DFT results

Pr2MoC2 (space group P42/mnm) by DFT-r2SCAN → shear modulus of elasticity 65 GPa, elastic modulus 166 GPa
Pt3 Ru2 (space group R-3m) by DFT-r2SCAN → shear modulus of elasticity 106 GPa, elastic modulus 284 GPa
Y5Ir2O12 (space group C2/m) by r²SCAN+rVV10 → shear modulus of elasticity 71 GPa, elastic modulus 186 GPa
Ca1 O6 Os1 Ra2 (space group Fm-3m) by DFT-r2SCAN → shear modulus of elasticity 60 GPa, elastic modulus 155 GPa
PdCu3Au4 (space group P4/mmm) by DFT-r2SCAN → shear modulus of elasticity 32 GPa, elastic modulus 91 GPa
Co1 Hf6 N4 (space group Cmcm) by DFT-r2SCAN → shear modulus of elasticity 141 GPa, elastic modulus 349 GPa
HfTi2As (space group P42/n) by DFT-PBEsol → shear modulus of elasticity 69 GPa, elastic modulus 179 GPa
Hf8 Mg15 O32 Pd1 (space group P1) by DFT-r2SCAN → shear modulus of elasticity 64 GPa, elastic modulus 166 GPa
C4 Nb3 Ta1 (space group Pm-3m) by r²SCAN+rVV10 → shear modulus of elasticity 221 GPa, elastic modulus 540 GPa
N4 Ta2 Y1 (space group Pnma) by DFT-r2SCAN → shear modulus of elasticity 141 GPa, elastic modulus 355 GPa
Cs3Ta(O2)4 (space group I-42m) by DFT-r2SCAN → shear modulus of elasticity 12 GPa, elastic modulus 32 GPa
antiperovskite Ni₃CdN by DFT-r2SCAN → shear modulus of elasticity 74 GPa, elastic modulus 198 GPa
Al3 Cu1 Mg1 (space group Pmma) by r²SCAN+rVV10 → shear modulus of elasticity 51 GPa, elastic modulus 128 GPa
Se1 Te1 Ti1 (space group P3m1) by r²SCAN+rVV10 → shear modulus of elasticity 22 GPa, elastic modulus 53 GPa
C2 Hf1 N4 (space group Pbcn) by r²SCAN+rVV10 → shear modulus of elasticity 19 GPa, elastic modulus 51 GPa
Al1 Na1 Ni2 (space group P6₃/mmc) by DFT-r2SCAN → shear modulus of elasticity 25 GPa, elastic modulus 65 GPa
α-MgSO₄ by r²SCAN+rVV10 → shear modulus of elasticity 58 GPa, elastic modulus 141 GPa
Ag2 S2 Se1 Sn1 (space group Cmc2₁) by r²SCAN+rVV10 → shear modulus of elasticity 11 GPa, elastic modulus 30 GPa
N4 Ti5 Zr1 (space group C2/m) by DFT-r2SCAN → shear modulus of elasticity 120 GPa, elastic modulus 304 GPa
Ni2 O3 (space group R-3c) by r²SCAN+U → shear modulus of elasticity 81 GPa, elastic modulus 214 GPa
In3 Mg1 Sr1 (space group I-4m2) by r²SCAN+rVV10 → shear modulus of elasticity 30 GPa, elastic modulus 73 GPa
Li1 Nb8 O10 (space group I4₁/amd) by DFT-r2SCAN → shear modulus of elasticity 68 GPa, elastic modulus 181 GPa
Ag5Cd8 (space group I-43m) by DFT-r2SCAN → shear modulus of elasticity 42 GPa, elastic modulus 106 GPa
Li1 Mo2 O4 (space group Imma) by r²SCAN+U+rVV10 → shear modulus of elasticity 43 GPa, elastic modulus 112 GPa